Task: estimate the r2SCAN+rVV10 result for CrGeSe$_{3}$ in R$\bar{3}$, no. 148 (temp. 600 K).
Answer: frequency ω at which the normalized cumulative κ$_{L}$ of 100 nm grains reaches 50% 54 cm-1 and frequency ω at which the normalized cumulative κ$_{L}$ of 100 nm grains reaches 90% 93 cm-1